Calculated properties

We ran HSE06, as a correction to r2SCAN+rVV10 on the (001) surface of GeAsSe in Pnna and found that its ionisation energy by HSE06 is 5.89 eV and its electron affinity by HSE06 is 3.91 eV. When the (110) surface of Cs2MgSiTe4 in I-42m is calculated with HSE06, as a correction to r2SCAN+rVV10, the ionisation energy by HSE06 is 3.48 eV and the electron affinity by HSE06 at the most stable face is 1.24 eV. When the (0001) surface of Ca5Ga12(OH)8S12Cl2 in P-3m1 is calculated with HSE06, as a correction to r2SCAN+rVV10, the ionisation energy by HSE06 is 9.30 eV and the electron affinity by HSE06 at the most stable face is 8.06 eV. We ran HSE06, as a correction to r2SCAN+rVV10 on the (0001) surface of CaHg2Cd2O4(OH)Cl in R-3m and found that its ionisation energy by HSE06 is 8.67 eV and its electron affinity by HSE06 at the most stable face is 6.11 eV.